Crystal; System; Method; Remark; Result
beta-Si3N4; Al–Si complex (Al_Si–Si_N), charge state +4, Cs symmetry; RPBE at r²SCAN's lattice; -; bond length Al-N (the shortest at the defect) 1.845 Å
InGaZnO4 (amorphous, low density, 5.53 g/cm³); "O atom (bonded to 1 In, 2 Ga and 1 Zn; to 1 In and 2 Ga without the defect; 3.09 Å from the defect) at interstitial H (charge -1; as a hydroxyl; nearest metals Ga at 2.4 Å, In at 2.8 Å, In at 2.8 Å, Ga at 2.9 Å and Zn at 2.9 Å)"; DFT-r2SCAN; "such values missed their lab check; a learned potential made the glass; it may ionize in a larger cell; metals trap two of the electrons, and in HSE06 such forms are almost never as stable as charge +1; includes a lasting rearrangement of the glass"; "quadrupole coupling C_Q of ¹⁷O -3.29 MHz; field-gradient asymmetry η 0.62"
one Ag atom on free-standing pristine monolayer h-BN; -; RPBE on r²SCAN+rVV10 geometries; not checked against measurements; barrier to pass through the sheet from where it lands 8.45 eV
bare TiN(100) slab; "MoO2Cl2 adsorbed on a full inhibitor layer of ethanol (bound by EtOH → C2H5O* + ½ H2; 6.7 per nm²), A = 1.78 nm² per cell"; r²SCAN+rVV10; "its electronic state is in doubt; the adsorbed precursor is ionized, so this holds only at about one per cell"; "shortest distance from the molecule's Cl to an inhibitor's H 2.78 Å; height of the precursor's Mo above the undisturbed layer's top heavy atom 2.6 Å; net Bader charge of the adsorbed molecule -0.43 e"